DFT results

cubic TaOsSn (F-43m) was studied in GGA-PBE, where its formation energy equals 0.00 eV/atom.
cubic Li₂RhAg (Fm-3m) was studied in r²SCAN, where its formation energy equals -0.05 eV/atom.
CoC2N2H8(C2O4) (C2/m) was studied in r2SCAN+rVV10, where its formation energy equals -0.61 eV/atom.
orthorhombic Mn₅FeAl₂ (Amm2) was studied in r2SCAN+rVV10, where its formation energy equals -0.14 eV/atom.